First-principles data

Calculations on the reaction O-Si(OEt)3* + H2O2 → O-Si(OEt)2(OOH)* + EtOH (co-reactant's ligand exchange; following O-H* + Si(OEt)4 → O-Si(OEt)3* + EtOH; the grafted Si is bonded to one O of the surface) on α-cristobalite SiO₂(101) with a single-silanol surface concentration of 4.9 × 10¹⁴ cm⁻² (cell area 1.63 nm²) with transition-state theory on HSE06-D3(BJ)//r2SCAN+rVV10 with a CCSD(T) cluster correction (remark: r2SCAN+rVV10 missed its lab check on barriers; a lower path may exist; this method's largest rise lies between other states) yield a log10 of the reaction rate per free site (s⁻¹) from the gas phase at 1 Torr and 100 °C of -8.1, a log10 of the reaction rate per free site (s⁻¹) from the gas phase at 1 Torr and 200 °C of -6.2, a log10 of the reaction rate per free site (s⁻¹) from the gas phase at 1 Torr and 300 °C of -4.9, a log10 of the reaction rate per free site (s⁻¹) from the gas phase at 1 Torr and 400 °C of -4.0, a base-10 log of the elementary-step rate constant, in s⁻¹, from the adsorbed initial state at 100 °C of -4.3 and a base-10 log of the elementary-step rate constant, in s⁻¹, from the adsorbed initial state at 200 °C of -0.8. Calculations on the etch step (*Ge)SiBr3 + HCl(g) → *GeH + SiBr3Cl(g) (HCl breaking the last Si-Ge back bond) on Ge(111) surface with each topmost Ge atom bonded to one H atom (cell area 1.25 nm²) with transition-state theory on r2SCAN+rVV10 (remark: this method missed its lab check on barriers) yield a log10 of the reaction rate per free site in s⁻¹ from the gas phase at 1 Torr and 25 °C of -27.8, a log10 of the reaction rate per free site in s⁻¹ from the gas phase at 1 Torr and 250 °C of -14.7, a log10 of the reaction rate per free site in s⁻¹ from the gas phase at 1 Torr and 600 °C of -7.6, a log base 10 of the per-second reaction rate constant of the adsorbed species at 25 °C of -22.6 and a log base 10 of the per-second reaction rate constant of the adsorbed species at 250 °C of -8.2. Calculations on the reaction H(g) + H* → H2(g) (abstraction by a radical) at a surface N atom on H-covered InN(000-1) (H on three top atoms in four, 1.30 nm² cell) with transition-state theory on r2SCAN+rVV10 (remark: this method missed its lab check on barriers; a lower path may exist) yield a log10 of the reaction rate per free site in s⁻¹ from the gas at 1 Torr and 400 °C of 4.8, a log10 of the reaction rate per free site in s⁻¹ from the gas at 1 Torr and 550 °C of 5.0 and a log10 of the reaction rate per free site in s⁻¹ from the gas at 1 Torr and 700 °C of 5.1. With transition-state theory on RPBE//r2SCAN+rVV10, we obtain for the etch step (*Ge)(*Si)GeCl2 + HCl(g) → (*Ge)GeCl3 + *SiH (HCl breaking the Ge-Si back bond; once the site has reacted with 1 HCl) on dimerized Si₀.₅Ge₀.₅(100)-(2×1) with all dimer atoms singly capped by chlorine (Ge site (starting bonds Cl 2.17, Cl 2.18, Si 2.41, Ge 2.45 Å) whose 2.41 Å bond is broken, cell area 1.22 nm²) (remark: r2SCAN+rVV10 missed its lab check on barriers; a lower path may exist; includes the strain of a crowded layer; one random arrangement of the alloy) a log10 of the reaction rate per free site in s⁻¹ from the gas phase at 1 Torr and 25 °C of -33.2, a log10 of the reaction rate per free site in s⁻¹ from the gas phase at 1 Torr and 250 °C of -17.9 and a log10 of the reaction rate per free site in s⁻¹ from the gas phase at 1 Torr and 600 °C of -9.6. Calculations on the reaction N-GaMe2* + NH2 → N-GaMe(NH2)* + Me (ligand's substitution by a radical; following N-H* + GaMe3 → N-GaMe2* + CH4; the grafted Ga is bonded to one N and one NH2 of the surface) on GaN(10-10) with NH₂ on every surface Ga and H on every surface N, one per atom (0.99 nm² supercell) with transition-state theory on r2SCAN+rVV10 (remark: not checked against measurements) yield a log10 of the reaction rate per free site in s⁻¹ from the gas at 1 Torr and 100 °C of -7.3, a log10 of the reaction rate per free site in s⁻¹ from the gas at 1 Torr and 200 °C of -5.2, a log10 of the reaction rate per free site in s⁻¹ from the gas at 1 Torr and 300 °C of -3.9, a log10 of the reaction rate per free site in s⁻¹ from the gas at 1 Torr and 400 °C of -2.9, a log10[k(100 °C)/s⁻¹], starting from the adsorbed state of -0.8 and a log10[k(200 °C)/s⁻¹], starting from the adsorbed state of 1.7. With transition-state theory on rev-vdW-DF2//r2SCAN+rVV10, we obtain for the reaction SiCl4(g) → SiCl3* + Cl* (dissociative adsorption; SiCl3 goes to the Si rest atom and Cl to the Si adatom) at an adatom and the nearest rest atom (bare Si and bare Si) on adsorbate-free Si(111)-2×2 with adatoms (cell area 1.54 nm²) (remark: r2SCAN+rVV10 missed its lab check on barriers; the saddle may be that of another motion; this method's largest rise lies between other states) a log10 of the reaction rate per free site (s⁻¹) from the gas phase at 1 Torr and 400 °C of 3.1, a log10 of the reaction rate per free site (s⁻¹) from the gas phase at 1 Torr and 600 °C of 2.8, a log10 of the reaction rate per free site (s⁻¹) from the gas phase at 1 Torr and 800 °C of 2.6, a log10 of the reaction rate per free site (s⁻¹) from the gas phase at 1 Torr and 1000 °C of 2.5, a base-10 log of the elementary-step rate constant, in s⁻¹, from the adsorbed initial state at 400 °C of 10.2 and a base-10 log of the elementary-step rate constant, in s⁻¹, from the adsorbed initial state at 600 °C of 10.5. With transition-state theory on rev-vdW-DF2//r2SCAN+rVV10, we obtain for the ligand transfer F* + CH3COOH → CH3COO* + HF, which hands CH3COO to a top Zr atom (originally bonded to 6 F) on β-phase ZrF₄(100) (1.54 nm² supercell) (remark: r2SCAN+rVV10 missed its lab check on barriers; a lower path may exist; the products lie above the transition state) a log10 of the reaction rate per free site (s⁻¹) from the gas at 1 Torr and 350 °C of 1.5, a log10 of the kinetic constant in s⁻¹ for the adsorbed molecule passing over the barrier at 150 °C of -1.4, a log10 of the kinetic constant in s⁻¹ for the adsorbed molecule passing over the barrier at 250 °C of 1.3 and a log10 of the kinetic constant in s⁻¹ for the adsorbed molecule passing over the barrier at 350 °C of 3.1. Calculations on the reaction O-SiH(NMe2)2* + H2O → O-SiH(NMe2)(OH)* + HNMe2 (co-reactant's ligand exchange; following O-H* + SiH(NMe2)3 → O-SiH(NMe2)2* + HNMe2; the grafted Si is bonded to one O of the surface) on (-111) surface of monoclinic HfO₂, hydroxylated with 2.3 terminal and 2.3 bridging OH per nm² (cell area 1.31 nm²) with transition-state theory on RPBE//r2SCAN+rVV10 (remark: r2SCAN+rVV10 missed its lab check on barriers; a higher saddle may lie on the way; the barrier may be largely the molecule's release from another site) yield a log10 of the reaction rate per free site (s⁻¹) from the gas phase at 1 Torr and 300 °C of -5.6, a log10 of the reaction rate per free site (s⁻¹) from the gas phase at 1 Torr and 400 °C of -4.6, a base-10 log of the elementary-step rate constant, in s⁻¹, from the adsorbed initial state at 100 °C of -6.1, a base-10 log of the elementary-step rate constant, in s⁻¹, from the adsorbed initial state at 200 °C of -2.3, a base-10 log of the elementary-step rate constant, in s⁻¹, from the adsorbed initial state at 300 °C of 0.2 and a base-10 log of the elementary-step rate constant, in s⁻¹, from the adsorbed initial state at 400 °C of 1.9. Calculations on the etch step *InF + HF(g) → *InF-F + H (on 1 P), where F is shared with In (HF splitting its H-F bond; once the site has reacted with 1 HF) on clean InP(110) slab (1.47 nm² supercell) with transition-state theory on ωB97M-V//r2SCAN+rVV10 (remark: not checked against measurements; a barrierless path may exist; a higher saddle may lie on the way; a lower path may exist) yield a log10 of the reaction rate per free site (s⁻¹) from the gas at 1 Torr and 600 °C of 4.8, a log10 of the kinetic constant in s⁻¹ for the adsorbed molecule passing over the barrier at 25 °C of 0.6, a log10 of the kinetic constant in s⁻¹ for the adsorbed molecule passing over the barrier at 250 °C of 6.2 and a log10 of the kinetic constant in s⁻¹ for the adsorbed molecule passing over the barrier at 600 °C of 9.2. Calculations on the etch step (*N)2(*NH)SiF + HF(g) → (*N)2SiF2···*NH2 (HF adding across the Si-N back bond (to *NH)) on β-Si₃N₄ (0001) slab with 6.0 surface NH₂ and 6.0 surface NH per square nanometer (1.50 nm² supercell) with transition-state theory on HSE06-D3(BJ)//r2SCAN+rVV10 (remark: r2SCAN+rVV10 missed its lab check on barriers) yield a log10 of the reaction rate per free site (s⁻¹) from the gas at 1 Torr and 250 °C of -5.6, a log10 of the reaction rate per free site (s⁻¹) from the gas at 1 Torr and 600 °C of -2.4, a log10 of the kinetic constant in s⁻¹ for the adsorbed molecule passing over the barrier at 25 °C of -13.1, a log10 of the kinetic constant in s⁻¹ for the adsorbed molecule passing over the barrier at 250 °C of -2.1 and a log10 of the kinetic constant in s⁻¹ for the adsorbed molecule passing over the barrier at 600 °C of 3.7. Calculations on the etch step (*Si)3CH + HCl(g) → (*Si)3CCl + H2(g) (HCl replacing H) on 4H-SiC(000-1) surface with each topmost C atom terminated by one H atom (cell area 0.98 nm²) with transition-state theory on RPBE//r2SCAN+rVV10 (remark: r2SCAN+rVV10 missed its lab check on barriers; on the hexagonally stacked one of this polytype's two terraces) yield a log10 of the reaction rate per free site in s⁻¹ from the gas phase at 1 Torr and 25 °C of -54.1, a log10 of the reaction rate per free site in s⁻¹ from the gas phase at 1 Torr and 250 °C of -29.0 and a log10 of the reaction rate per free site in s⁻¹ from the gas phase at 1 Torr and 600 °C of -15.4. With transition-state theory on r2SCAN+rVV10, we obtain for the ligand transfer F* + HCl → Cl* + HF, which hands Cl to a top Hf atom (originally bonded to 6 F) on HfOF₂ in the amorphous phase (1.39 nm² supercell) (remark: this method missed its lab check on barriers; one site of one small amorphous model; the barrier may be largely the molecule's release from another site; the products lie above the transition state) a log10 of the reaction rate per free site (s⁻¹) from the gas at 1 Torr and 150 °C of 1.6, a log10 of the reaction rate per free site (s⁻¹) from the gas at 1 Torr and 250 °C of 1.7, a log10 of the reaction rate per free site (s⁻¹) from the gas at 1 Torr and 350 °C of 1.9, a log10 of the kinetic constant in s⁻¹ for the adsorbed molecule passing over the barrier at 150 °C of 5.5, a log10 of the kinetic constant in s⁻¹ for the adsorbed molecule passing over the barrier at 250 °C of 6.8 and a log10 of the kinetic constant in s⁻¹ for the adsorbed molecule passing over the barrier at 350 °C of 7.8. With transition-state theory on r2SCAN+rVV10, we obtain for the etch step (*N)(*O)2SiF + HF(g) → (*O)2SiF2 + *NH (HF breaking the Si-N back bond) on a-Si₂N₂O (1.7 NH₂ nm⁻², 3.4 OH nm⁻², 3.4 NH nm⁻²) (initial d(Si–F) = 1.59 Å, d(Si–O) = 1.62 and 1.62 Å, d(Si–N) = 1.70 Å at the reacting Si, cleaved bond 1.70 Å, cell area 1.18 nm²) (remark: this method missed its lab check on barriers; its edge-sharing tetrahedra may be unusually reactive; one patch of a glass that a learned potential made; one site of one small amorphous model; the surface is metastable, as it has a lower form) a log10 of the reaction rate per free site in s⁻¹ from the gas phase at 1 Torr and 250 °C of -3.2, a log10 of the reaction rate per free site in s⁻¹ from the gas phase at 1 Torr and 600 °C of -0.8, a log base 10 of the per-second reaction rate constant of the adsorbed species at 25 °C of -10.9, a log base 10 of the per-second reaction rate constant of the adsorbed species at 250 °C of -0.7 and a log base 10 of the per-second reaction rate constant of the adsorbed species at 600 °C of 4.8. Calculations on the reaction O-Ga(NMe2)2* + H2O → O-Ga(NMe2)(OH)* + HNMe2 (co-reactant's ligand exchange; following O-H* + Ga(NMe2)3 → O-Ga(NMe2)2* + HNMe2; the grafted Ga is bonded to one O and one OH of the surface) on hydroxylated ZnO (wurtzite) (0001), 5.6 bridging OH/nm^2 (1.08 nm² supercell) with transition-state theory on r2SCAN+rVV10 (remark: this method missed its lab check on barriers; a higher saddle may lie on the way; a lower path may exist; the barrier may be largely the molecule's release from another site; the polar slab has an unscreened field) yield a log10 of the reaction rate per free site in s⁻¹ from the gas at 1 Torr and 300 °C of 3.1, a log10 of the reaction rate per free site in s⁻¹ from the gas at 1 Torr and 400 °C of 2.9, a log10[k(100 °C)/s⁻¹], starting from the adsorbed state of -2.1, a log10[k(200 °C)/s⁻¹], starting from the adsorbed state of 1.2, a log10[k(300 °C)/s⁻¹], starting from the adsorbed state of 3.3 and a log10[k(400 °C)/s⁻¹], starting from the adsorbed state of 4.9. With transition-state theory on RPBE//r2SCAN+rVV10, we obtain for the reaction O-H* + SiH3Me → O-SiH2Me* + H2 (first ligand exchange) on hydroxylated α-Al₂O₃ (0001) with a bridging OH density of 15.3 nm⁻² (cell area 1.37 nm²) (remark: r2SCAN+rVV10 missed its lab check on barriers; a higher saddle may lie on the way) a log10 of the reaction rate per free site (s⁻¹) from the gas phase at 1 Torr and 100 °C of -23.1, a log10 of the reaction rate per free site (s⁻¹) from the gas phase at 1 Torr and 200 °C of -18.0, a log10 of the reaction rate per free site (s⁻¹) from the gas phase at 1 Torr and 300 °C of -14.7 and a log10 of the reaction rate per free site (s⁻¹) from the gas phase at 1 Torr and 400 °C of -12.4. With transition-state theory on r2SCAN+rVV10, we obtain for the reaction OH* + H2S → SH* + H2O (surface group's replacement) on hydroxylated β-Ga₂O₃(010) with 5.8 terminal and 5.8 bridging OH/nm² (1.37 nm² supercell) (remark: not checked against measurements; the barrier may be largely the molecule's release from another site; the products lie above the transition state) a log10 of the reaction rate per free site in s⁻¹ from the gas at 1 Torr and 200 °C of 4.5, a log10 of the reaction rate per free site in s⁻¹ from the gas at 1 Torr and 300 °C of 4.1, a log10 of the reaction rate per free site in s⁻¹ from the gas at 1 Torr and 400 °C of 3.8, a log10[k(100 °C)/s⁻¹], starting from the adsorbed state of 8.7, a log10[k(200 °C)/s⁻¹], starting from the adsorbed state of 9.5 and a log10[k(300 °C)/s⁻¹], starting from the adsorbed state of 10.1.